First-principles data

With DFT-PBEsol, we obtain for the cesium potassium sulfide CsK3S2 (P-4m2, tetragonal) (on the lattice of CsRb3S2) an elastic stiffness constant C13 of 4.74 GPa, an elastic stiffness constant C33 of 26.28 GPa, an elastic stiffness constant C44 of 3.22 GPa, a polycrystalline Poisson's ratio ν (Hill average) of 0.292, a longitudinal sound velocity vl (polycrystalline) of 2.974 km/s and an isotropic aggregate VS of 1.612 km/s.
With DFT-r2SCAN, we obtain for BaPtS6Te (P312, trigonal) an elastic stiffness constant C13 of 31.35 GPa, an elastic stiffness constant C33 of 55.42 GPa, an elastic stiffness constant C44 of 17.83 GPa, a polycrystalline Poisson's ratio ν (Hill average) of 0.334, a longitudinal sound velocity vl (polycrystalline) of 4.004 km/s and an isotropic aggregate VS of 2.000 km/s.
With DFT-r2SCAN, we obtain for VCoGe (I4mm) an elastic stiffness constant C13 of 171.6 GPa, an elastic stiffness constant C33 of 272.8 GPa, an elastic stiffness constant C44 of 103.7 GPa, a polycrystalline Poisson's ratio ν (Hill average) of 0.333, a longitudinal sound velocity vl (polycrystalline) of 6.099 km/s and an isotropic aggregate VS of 3.051 km/s.